Simulation summary

At the r²SCAN level, wurtz-kesterite Li₂ZnSnS₄ shows an RMS atomic displacement (Sn, a axis, 298 K) of 0.099 angstrom, an rms vibrational amplitude of Sn in the b direction at 298 K of 0.099 angstrom, a √⟨u_c²⟩ of Sn at 298 K of 0.101 angstrom, an RMS atomic displacement (S, a axis, 298 K) of 0.109 angstrom, an rms vibrational amplitude of S in the b direction at 298 K of 0.112 angstrom and a √⟨u_c²⟩ of S at 298 K of 0.110 angstrom.